Compound & Symmetry & Case & Functional & Result \\
\hline
CsLiCdSe2 & Cm & - & r²SCAN & hole effective mass (harmonic mean over directions) 0.995 m_e; relative energy vs. I-4m2 ordering 20.30 meV atom⁻¹ \\
Ni5Pd5Co2 & C2/m, no. 12 & - & SevenNet-0 (machine-learned potential) & lowest optical phonon frequency at Γ (imaginary shown as negative) 83.77 cm⁻¹ \\
Ir2USi2 & I4/mmm, no. 139 & - & HISS & net spin moment 0.00 μB/atom \\
WAs & Cmcm & +1.5% biaxial strain in the (001) plane & TM & D(E) averaged from about 0.4 eV below to about 0.4 eV above EF 0.547 states/eV per atom \\
Hf3PtS4Te4 & P2/m & - & v2-sregTM & D(E) averaged from about 0.4 eV below to about 0.4 eV above EF 0.277 states/eV per atom \\
CdNa4As2 & R-3m, no. 166 & - & HSE06 & crystallographic density Dx 2.929 g/cm^3; avg. NN distance rNN 2.779 Å; lattice constant a 5.135 Å; lattice parameter c 26.38 Å; average first-shell bond length around the Na site 3.287 Å \\
FeSeO & P21/c, no. 14 & at 10 GPa & HSE06 & calculated band-gap energy 2.95 eV \\
TiNa2In3O6 & C2/m, no. 12 & - & r²SCAN & average distance from the Na site to its 2 nearest neighbors 2.144 Å \\